Within PBEsol, Li2BeH4 (lithium beryllium hydride) (Pna21, No. 33) is found to have a computed lowest direct bandgap of 4.06 eV. Within optB86b-vdW, Sr2SF2 (P-3m1) is found to have a computed lowest direct bandgap of 3.47 eV.